Simulation summary

formula & case & functional & remark & thermochemical threshold at 0 K [eV] \\
\hline
gas-phase EI fragmentation MoFCl + e⁻ → [MoF]⁺ + Cl + 2e⁻ & - & ωB97M-V//ωB97X-D3(BJ) & not checked against measurements & 11.96 \\
gas-phase dissociative ionization e⁻ + GaCl(OiPr) → Ga(OiPr) + Cl⁺ + 2 e⁻ & - & r²SCAN-D4//ωB97X-D3(BJ) & not checked against measurements & 15.42 \\
the gas-phase dissociative ionization e⁻ + CoCp(CO)(PH3) → CoCp(PH3) + CO⁺ + 2 e⁻ & - & PBE0-D3(BJ)//ωB97X-D3(BJ) & not checked against measurements; the double hybrid and the other functionals disagree & 15.29 \\
gas-phase dissociative electron attachment e⁻ + AlCl3(PMe3) → AlCl2(PMe3)⁻ + Cl & - & B2GP-PLYP-D3(BJ)//ωB97X-D3(BJ) & not checked against measurements & 4.06 \\
the gas-phase dissociative electron attachment e⁻ + RuFCl3 → RuCl3⁻ + F & - & CCSD(T)//ωB97X-D3(BJ) & not checked against measurements; a large triples correction; a ground state's spin is unsure & -0.64 \\
gas-phase electron-impact dissociative ionization HfF₂(OH) + e⁻ → OH⁺ + HfF₂ + 2e⁻ & - & PBE0-D3(BJ)//ωB97X-D3(BJ) & not checked against measurements; the spin-orbit correction may lower a closed shell slightly too much & 18.55 \\
dissociative electron attachment to gas-phase TiH₃Cl yielding H⁻ and TiH₂Cl & - & ωB97M-V//ωB97X-D3(BJ) & not checked against measurements & 1.44 \\
electron-induced heterolysis CHF₂CN → CHF₂⁺ + CN⁻ in the gas phase & parent molecule: difluoroacetonitrile & r²SCAN-D4//ωB97X-D3(BJ) & not checked against measurements & 9.64 \\
gas-phase dissociative electron attachment e⁻ + SiCl4(NHMe2) → SiCl3(NHMe2) + Cl⁻ & - & PBE0-D3(BJ)//ωB97X-D3(BJ) & not checked against measurements & 0.57 \\
gas-phase ion-pair formation e⁻ + SiMe3I → SiMe3⁺ + I⁻ + e⁻ & - & ωB97M-V//ωB97X-D3(BJ) & not checked against measurements & 6.66 \\
gas-phase dissociative electron attachment e⁻ + BMe2(OH) → BMe2⁻ + OH & - & B2GP-PLYP-D3(BJ)//ωB97X-D3(BJ) & not checked against measurements & 6.37 \\
gas-phase electron-impact dissociative ionization TaCl₅(AsH₃) + e⁻ → AsH₃⁺ + TaCl₅ + 2e⁻ & - & r²SCAN-D4//ωB97X-D3(BJ) & not checked against measurements & 10.14 \\
dissociative electron attachment to gas-phase IrOCl₂ yielding Cl⁻ and IrOCl & - & B2GP-PLYP-D3(BJ)//ωB97X-D3(BJ) & not checked against measurements & -0.61 \\
gas-phase EI fragmentation CoOI + e⁻ → [CoI]⁺ + O + 2e⁻ & - & ωB97M-V//ωB97X-D3(BJ) & not checked against measurements; unsure, as CCSD(T) disagrees & 12.15 \\
reaction HfF₃(NH₂)(g) + e⁻ → HfF₃(g) + NH₂⁻(g) & - & PBE0-D3(BJ)//ωB97X-D3(BJ) & not checked against measurements & 3.97 \\
gas-phase dissociative ionization e⁻ + WO2Me2 → WO2Me⁺ + CH3 + 2 e⁻ & - & r²SCAN-D4//ωB97X-D3(BJ) & not checked against measurements & 11.99 \\
gas-phase dissociative electron attachment e⁻ + Ru(C6H6)(C4H6) → Ru(C6H6)⁻ + 1,3-C4H6 & ligand: butadiene & B2GP-PLYP-D3(BJ)//ωB97X-D3(BJ) & not checked against measurements & 3.43 \\
the gas-phase dissociative electron attachment e⁻ + GeMe2(NH2)2 → GeMe(NH2)2⁻ + CH3 & - & r²SCAN-D4//ωB97X-D3(BJ) & not checked against measurements & 1.77 \\
the gas-phase dissociative ionization e⁻ + PdOCl → PdO + Cl⁺ + 2 e⁻ & - & r²SCAN-D4//ωB97X-D3(BJ) & not checked against measurements & 16.54 \\
gas-phase dissociative electron attachment e⁻ + Rh(EtCp)(C2H4) → Rh(C2H4) + EtCp⁻ & - & B2GP-PLYP-D3(BJ)//ωB97X-D3(BJ) & not checked against measurements & 1.85 \\
the gas-phase dissociative electron attachment e⁻ + Ir(MeCp)(cod) → Ir(cod)⁻ + MeCp & cod: 1,5-cyclooctadiene & PBE0-D3(BJ)//ωB97X-D3(BJ) & not checked against measurements & 4.49 \\
gas-phase dissociative ionization e⁻ + AlMe2(CH2SiMe3) → AlMe(CH2SiMe3) + CH3⁺ + 2 e⁻ & - & B2GP-PLYP-D3(BJ)//ωB97X-D3(BJ) & not checked against measurements & 13.23 \\
gas-phase dissociative ionization e⁻ + BHMeCl → BMeCl + H⁺ + 2 e⁻ & - & PBE0-D3(BJ)//ωB97X-D3(BJ) & not checked against measurements & 17.89 \\
gas-phase dissociative electron attachment e⁻ + GeH2(vinyl) → GeH(vinyl)⁻ + H & - & PBE0-D3(BJ)//ωB97X-D3(BJ) & not checked against measurements & 1.27 \\